Calculated properties

We ran DFT-PBEsol on rhombohedral CrSbF6 (space group R-3) (on the lattice of MoSbF6) and found that its lowest optical phonon at the zone centre (negative if imaginary) is 51.63 cm⁻¹.
We ran DFT-PBEsol on tetragonal Al5ScN6 (space group P-4m2) and found that its elastic constant C33 is 266.3 GPa, its elastic constant C44 is 96.30 GPa, its Poisson's ratio (Hill average) is 0.306, its longitudinal speed of sound in a polycrystal is 9.582 km/s, its transverse speed of sound in a polycrystal is 5.068 km/s and its elastic Debye temperature is 756.8 K.
We ran HISS+SOC on orthorhombic Li2GeSe2Te (space group Imm2) (+1.5% biaxial strain in the (001) plane) and found that its calculated band gap is 1.88 eV.
We ran rev-vdW-DF2 on rhombohedral GePbC3 (space group R-3m) and found that its lowest optical phonon at the zone centre (negative if imaginary) is -105.4 cm⁻¹.
We ran DFT (LDA) on tetragonal Pb4SSe2Te (space group P4/mmm) and found that its elastic constant C44 is 16.72 GPa, its Poisson's ratio (Hill average) is 0.265, its longitudinal speed of sound in a polycrystal is 3.408 km/s, its transverse speed of sound in a polycrystal is 1.928 km/s and its elastic Debye temperature is 210.9 K.
We ran MACE-MPA-0 (machine-learned potential) on tetragonal W6MoTa (space group P4/mmm) and found that its energy of formation is -0.05 eV per atom.
When rhombohedral CNH6F (space group R3m) (+0.5% biaxial strain in the (0001) plane) is calculated with rVV10 (remark: without LO-TO splitting), the top optical phonon is 3049 cm⁻¹.
When tetragonal Zn4AgInLa6 (space group I4/mmm) is calculated with MACE-MPA-0 (machine-learned potential), the volume is 27.7 Å³ per atom.
We ran DFT-r2SCAN on tetragonal RhTaZr2 (space group P4/mmm) and found that its density is 10.22 g/cm³, its mean distance to the nearest neighbour is 2.880 Å, its lattice constant a is 3.296 Å, its lattice constant c is 6.973 Å and its mean distance from the Zr site to its 14 nearest neighbours is 3.103 Å.
When tetragonal CuRhHfSi2 (space group I-4m2) is calculated with rev-vdW-DF2, the volume is 14.7 Å³ per atom.
We ran DFT-HSE06 on TiTaC2 (space group R3m) and found that its calculated band gap is 0.00 eV.
When orthorhombic SnSrO2 (space group Pmmn) is calculated with BEEF-vdW, the volume is 22.5 Å³ per atom.
When hexagonal CuHg (space group P-6m2) is calculated with DFT-r2SCAN, the density is 12.78 g/cm³, the mean distance to the nearest neighbour is 2.730 Å, the lattice constant a is 3.101 Å, the lattice constant c is 4.122 Å and the mean distance from the Hg site to its 12 nearest neighbours is 2.916 Å.
We ran DFT-r2SCAN on tetragonal SnHfSi2O8 (space group I-4m2) and found that its mean electron mass is 0.45 electron masses.
We ran DFT-PBEsol on monoclinic Si5GeS12 (space group C2) and found that its mean electronic relative permittivity is 4.523 and its long-wavelength refractive index (mean over directions) is 2.127.
When rhombohedral Zn5HgS4Te2 (space group R3) (+3% shear strain between [11-20] and [0001]) is calculated with Stillinger-Weber (force field), the lowest optical phonon at the zone centre (negative if imaginary) is 71.96 cm⁻¹.
We ran Hartree-Fock on hexagonal AgScO2 (space group P6_3/mmc) (at 4 GPa) and found that its calculated smallest direct gap is 11.90 eV.
We ran DFT-r2SCAN on tetragonal Ga2AgZr (space group P4/mmm) (at 3 GPa) and found that its lowest optical phonon at the zone centre (negative if imaginary) is 95.89 cm⁻¹.
When MgHgSe2 (space group Pmn21) is calculated with HISS, the calculated smallest direct gap is 1.829 eV.
We ran DFT-HSE06 on tetragonal ZnMnGe (space group I4/mmm) (remark: doubtful) and found that its volume is 17.0 Å³ per atom.
We ran DFT (LDA) on SrSn4Se3S2 (space group Immm) (remark: doubtful: it includes the strain energy of another functional's geometry) and found that its energy of mixing from SrSn4Se5 and SrSn4S5 in the Immm structure is -0.515 meV/atom.
When hexagonal Ga2Zr (space group P6/mmm) is calculated with DFT-HSE06, the lowest optical phonon at the zone centre (negative if imaginary) is 13.12 cm⁻¹.
When rhombohedral Cu3CrTe3Se (space group R3m) is calculated with DFT-PBEsol, the density of states within about 0.4 eV of the Fermi level is 0.393 states/eV per atom, the spin polarisation near the Fermi level is 80.80 %, the shear modulus (Hill average) is 16.70 GPa, the Young's modulus (Hill average) is 42.85 GPa, the highest zone-centre vibration of the computed cell is 305.9 cm⁻¹ and the largest spin moment on one atom is 1.418 μB.
When rhombohedral YBiSbInO6 (space group R3) (at 2 GPa) is calculated with r2SCAN+D3(BJ), the static permittivity is 16.1.